AuNiGe2 (space group P-3m1, no. 164) / r2SCAN (remark: metallic, and in good metals electrons carry most of the heat) / Pugh's ratio B/G 3.23 / longitudinal wave speed c_L 4.19 km s⁻¹ / transverse sound velocity 1.96 km s⁻¹ / average sound velocity 2.21 km s⁻¹ / Debye characteristic temperature 260 K / minimum lattice thermal conductivity κ_min 0.71 W m-1 K-1
Ni3BaSb2 (space group C2/m, no. 12) / r2SCAN / mean imaginary dielectric constant ε₂ due to interband transitions at wavelengths of 800 to 2500 nm 27
double perovskite MnNiNd2O6 / r2SCAN+U / width of the fully spin-polarized energy window below the VBM 0.51 eV / opposite-spin conduction band edge above the CBM 0.96 eV
Fe2CaAs2 (space group I4/mmm, no. 139) / r2SCAN / Pugh's ratio B/G 2.64 / longitudinal wave speed c_L 4.16 km s⁻¹ / transverse sound velocity 2.08 km s⁻¹ / average sound velocity 2.34 km s⁻¹ / Debye characteristic temperature 263 K / minimum lattice thermal conductivity κ_min 0.66 W m-1 K-1; vs measured: Debye temperature = 267 K (single crystal, calorimetric, relaxation calorimetry)